At the DFT (r2SCAN) level, InAl2Ga2PAs4 (Cm) shows a volume of 23.3 Å³/atom.
At the DFT (r2SCAN) level, alpha-boron (under biaxial strain of +2.4% in the (0001) plane, other dimensions fixed) shows a mean distance to the nearest neighbour of 1.735 Å, a shortest distance from B to its first shell of neighbours of 1.679 Å and a longest distance from B to its first shell of neighbours of 2.098 Å.
At the LDA+U+SOC level, Nd2Ni2Ga (Immm) shows a net magnetic moment of 1.23 μB/atom.
At the hybrid DFT (HSE06) level, trigonal BaZrP<sub>2</sub>O<sub>8</sub> (P-3m1, #164) shows a computed band gap of 5.76 eV.